AgGa6Al5 (space group C2/m, no. 12) / r2SCAN / free-carrier plasma energy without interband screening 8.22 eV / minimum unscreened plasma energy over polarizations 6.59 eV / lowest plasmon frequency 14.11 eV / plasmonic quality factor −ε1/ε2 at 633 nm 0.86 / solar-weighted absorptance of an optically thick sample 16 % / luminous transmittance of a 10 nm thick film 8 %